Q: What does r²SCAN give for MgRh2Ga (space group Fm-3m)?
A: The average Bader charge of Mg is 1.60 e, the average Bader charge of Rh is -1.03 e and the average Bader charge of Ga is 0.45 e.

Task: estimate the r²SCAN result for RhPt9Sn2 (space group P4/mmm).
Answer: average Bader charge of Rh 0.35 e, average Bader charge of Pt -0.31 e and average Bader charge of Sn 1.24 e